Computed values

Task: estimate the GGA-PBEsol result for the band of the Hf-O stretch of OH bonded to Hf (mixed with the Hf-O stretch of O bonded to two Hf; skeletal bend at Hf bonded to five O; one mode per cell) at the reacting site after the step Hf-O-H* + HfCl4 → Hf-O-HfCl3* + HCl (earlier: HfCl4 binds at O-H and loses Cl as HCl, then H2O replaces the grafted group's Cl with OH, releasing HCl (three times)) on α-cristobalite SiO2(101) with 4.9 single silanols per nm² (1.6 nm² cell) (remark: not checked against measurements; the product may have lower forms; rough, from few k-points).
Answer: infrared intensity (per cell, summed over both in-plane directions) 330 km/mol

Task: estimate the GGA-PBEsol result for the band of the antisymmetric deformation of BH3 bonded to Si (2 modes per cell) at the reacting site after the step B2H6(g) → BH3* + BH3(g) (at an adatom and the nearest rest atom (bare Si and bare Si)) on clean Si(111)-2×2 with adatoms (computational cell 1.5 nm² in area) (remark: not checked against measurements; the product may have lower forms).
Answer: infrared intensity (per cell, field normal to the surface) 0.0 km/mol